DFT results

HfWTaC3 in #164, under an applied pressure of 15 GPa; PBE; lattice parameter a: 3.126 Å; unit-cell parameter c: 15.37 Å; calculated density: 14.79 g/cm³; mean distance to the closest neighbouring atom: 2.197 Å; avg. NN distance at the Ta site (6 neighbors): 2.206 Å
HfN in #225, under an applied pressure of 9 GPa; AM05; total DOS at the Fermi energy: 0.289 states/eV per atom; mean Fermi speed: 11.41 10⁵ m/s
Eu2Mn5B4 in #69; PBE+U; magnetic moment: 0.35 μ_B/atom
CdPbSeTe in #160; r²SCAN; calculated density: 5.961 g/cm³; mean distance to the closest neighbouring atom: 2.826 Å; lattice parameter a: 4.404 Å; unit-cell parameter c: 26.18 Å; avg. NN distance at the Pb site (4 neighbors): 3.117 Å
SnSi3 in #156, under an applied pressure of 2 GPa; PBEsol; cell volume per atom: 22.7 Å³/atom
ZnAg7 in #25; PBEsol; E_f: -0.01 eV/atom
W3S4Se2, sheet; PBEsol (remark: doubtful); EA: 3.56 eV
Ba2ScTaO6 in #123; PBE; cell volume per atom: 14.4 Å³/atom
In5GaAs6 in #8, ε_biax = +3.6% in the (001) plane; MACE-MPA-0 (machine-learned potential); E(ε) − E(0): 22.91 meV/atom; mean biaxial stress (tension positive): 3.387 GPa
CdCo3O4 in P3m1; PW91 (remark: not the ground state); highest spin magnetic moment among all atomic sites: 2.616 μB
LiLaHfTiO6 in #216, under an applied pressure of 10 GPa; PET-MAD-S 1.6 (machine-learned potential); cell volume per atom: 11.9 Å³/atom
Ta4NbC5 in R-3m, +1% biaxial strain in the (0001) plane; LDA; cell volume per atom: 11.0 Å³/atom